First-principles data

Task: estimate the r²SCAN result for AgCu2SbSe4 (I-42m).
Answer: net spin moment 0.00 μB per atom